DFT results

compound	space group	system	measured	method	result
YPI	C2/m	-	-	r2SCAN+rVV10	crystal density 4.35 g cm⁻³; atomisation energy per atom 4.51 eV atom⁻¹; electronic density of states at the Fermi level N(EF) 0.102 per eV per atom
AcMg2PdSi	I4/mmm	-	-	r²SCAN	crystal density 6.12 g cm⁻³; decomposition energy (negative if stable) 38 meV atom⁻¹; atomisation energy per atom 3.73 eV atom⁻¹; electronic density of states at the Fermi level N(EF) 0.33 per eV per atom
BaPt3Al4	P4/mmm	-	-	r²SCAN	crystal density 8.70 g cm⁻³; decomposition energy (negative if stable) 40 meV atom⁻¹; atomisation energy per atom 5.16 eV atom⁻¹; electronic density of states at the Fermi level N(EF) 0.41 per eV per atom
LaIrSi3	I4mm	-	-	r²SCAN	crystal density 7.60 g cm⁻³; decomposition energy (negative if stable) -60 meV atom⁻¹; atomisation energy per atom 5.91 eV atom⁻¹; electronic density of states at the Fermi level N(EF) 0.31 per eV per atom
Ag2IBr	Fd-3m	-	-	r2SCAN+rVV10	crystal density 6.81 g cm⁻³; decomposition energy (negative if stable) 13 meV atom⁻¹; atomisation energy per atom 2.66 eV atom⁻¹
LaNiSn2	Cmcm	-	-	r²SCAN	crystal density 7.67 g cm⁻³; decomposition energy (negative if stable) -25 meV atom⁻¹; atomisation energy per atom 4.47 eV atom⁻¹; electronic density of states at the Fermi level N(EF) 0.47 per eV per atom
Li2PtSn	F-43m	-	-	PBE	crystal density 8.47 g cm⁻³; decomposition energy (negative if stable) -107 meV atom⁻¹; atomisation energy per atom 3.63 eV atom⁻¹; electronic density of states at the Fermi level N(EF) 0.34 per eV per atom
TiCuAl4	P4/nmm	-	-	r²SCAN	crystal density 4.13 g cm⁻³; atomisation energy per atom 4.19 eV atom⁻¹; electronic density of states at the Fermi level N(EF) 0.205 per eV per atom
Ho2NiSb2	P-4m2	-	-	r²SCAN	crystal density 8.65 g cm⁻³; decomposition energy (negative if stable) 28 meV atom⁻¹; electronic density of states at the Fermi level N(EF) 0.15 per eV per atom
LaSnI	R-3m	-	-	r2SCAN+rVV10	crystal density 5.72 g cm⁻³; atomisation energy per atom 4.20 eV atom⁻¹; electronic density of states at the Fermi level N(EF) 0.356 per eV per atom
Ba2FeTiO6	P4/mmm	-	-	r2SCAN+U	crystal density 6.24 g cm⁻³; decomposition energy (negative if stable) 35 meV atom⁻¹; electronic density of states at the Fermi level N(EF) 0.09 per eV per atom
Cs3Bi2Br9 perovskite	-	-	density = 4.65 g/cm³	r2SCAN+rVV10	crystal density 4.82 g cm⁻³; decomposition energy (negative if stable) -19 meV atom⁻¹; atomisation energy per atom 2.91 eV atom⁻¹
2H-YCuO2	P63/mmc	-	-	r²SCAN	crystal density 5.00 g cm⁻³; decomposition energy (negative if stable) 18 meV atom⁻¹; atomisation energy per atom 6.02 eV atom⁻¹
Rh3Ir2Sn2P	I4mm	-	-	r²SCAN	crystal density 10.84 g cm⁻³; decomposition energy (negative if stable) 416 meV atom⁻¹; atomisation energy per atom 5.15 eV atom⁻¹; electronic density of states at the Fermi level N(EF) 0.71 per eV per atom
epsilon-Mg2(PO4)(OH)	-	-	Mg2(PO4)(OH) (holtedahlite, P31m): density = 2.94 g/cm³ (measured specific gravity, natural sample)	r²SCAN	crystal density 2.85 g cm⁻³; decomposition energy (negative if stable) 6 meV atom⁻¹; atomisation energy per atom 5.19 eV atom⁻¹
VNi	P4/mmm	-	-	PBE	crystal density 7.65 g cm⁻³; decomposition energy (negative if stable) 22 meV atom⁻¹; atomisation energy per atom 5.26 eV atom⁻¹; electronic density of states at the Fermi level N(EF) 0.97 per eV per atom
trigonal YOF	-	-	density = 5.23 g/cm³ (rhombohedral, powder, X-ray density, X-ray diffraction)	r2SCAN+D4	crystal density 5.26 g cm⁻³; decomposition energy (negative if stable) -29 meV atom⁻¹
LiVO3·H2O	P21	-	-	r²SCAN	crystal density 2.64 g cm⁻³; decomposition energy (negative if stable) 32 meV atom⁻¹; atomisation energy per atom 4.73 eV atom⁻¹
MgZn2-type YRe2	-	-	-	r²SCAN	crystal density 13.75 g cm⁻³; atomisation energy per atom 6.63 eV atom⁻¹; electronic density of states at the Fermi level N(EF) 0.71 per eV per atom
MgIr3B4	P63/m	-	-	r²SCAN	crystal density 12.64 g cm⁻³; atomisation energy per atom 6.32 eV atom⁻¹; electronic density of states at the Fermi level N(EF) 0.271 per eV per atom
BaDy2NiO5	Immm	-	-	r²SCAN	crystal density 8.17 g cm⁻³; decomposition energy (negative if stable) 4 meV atom⁻¹
HoCu4Cd	F-43m	-	-	r²SCAN	crystal density 9.77 g cm⁻³; decomposition energy (negative if stable) -62 meV atom⁻¹; electronic density of states at the Fermi level N(EF) 0.42 per eV per atom
TiNiGe	Pnma	-	density = 7.11 g/cm³ (NiTiSi type, 293 K, X-ray density, X-ray diffraction)	r²SCAN	crystal density 7.23 g cm⁻³; decomposition energy (negative if stable) 48 meV atom⁻¹; atomisation energy per atom 5.11 eV atom⁻¹; electronic density of states at the Fermi level N(EF) 0.12 per eV per atom
Ba2InN	Cmcm	-	-	r2SCAN+rVV10	crystal density 5.68 g cm⁻³; decomposition energy (negative if stable) 75 meV atom⁻¹; atomisation energy per atom 3.57 eV atom⁻¹; electronic density of states at the Fermi level N(EF) 0.42 per eV per atom
AlGeTaN4	P21/m	no spin	-	r2SCAN+rVV10	crystal density 6.99 g cm⁻³; atomisation energy per atom 6.00 eV atom⁻¹
La2C2Te	P21/c	-	-	r2SCAN+rVV10	crystal density 5.95 g cm⁻³; decomposition energy (negative if stable) 26 meV atom⁻¹; atomisation energy per atom 6.26 eV atom⁻¹; electronic density of states at the Fermi level N(EF) 0.20 per eV per atom
CaScO(BO3)	Pnma	-	-	r²SCAN	crystal density 3.29 g cm⁻³; decomposition energy (negative if stable) -12 meV atom⁻¹; atomisation energy per atom 6.74 eV atom⁻¹
KLi5O3	P21/m	-	-	r2SCAN+rVV10	crystal density 2.21 g cm⁻³; decomposition energy (negative if stable) 43 meV atom⁻¹; atomisation energy per atom 3.78 eV atom⁻¹
Nb3P4S3	Im-3m	-	-	r²SCAN	crystal density 5.02 g cm⁻³; decomposition energy (negative if stable) 204 meV atom⁻¹; atomisation energy per atom 4.87 eV atom⁻¹; electronic density of states at the Fermi level N(EF) 0.86 per eV per atom
Rb2Pd2Pt	C2/m	-	-	r²SCAN	crystal density 4.95 g cm⁻³; decomposition energy (negative if stable) 55 meV atom⁻¹; atomisation energy per atom 3.12 eV atom⁻¹; electronic density of states at the Fermi level N(EF) 0.36 per eV per atom
ZnIn2Te2O10	P42/mnm	-	-	r²SCAN	crystal density 6.62 g cm⁻³; decomposition energy (negative if stable) 30 meV atom⁻¹; atomisation energy per atom 4.04 eV atom⁻¹
Na2Y(CO3)2(OH)	C2/c	-	-	r²SCAN	crystal density 3.02 g cm⁻³; decomposition energy (negative if stable) 4 meV atom⁻¹; atomisation energy per atom 5.51 eV atom⁻¹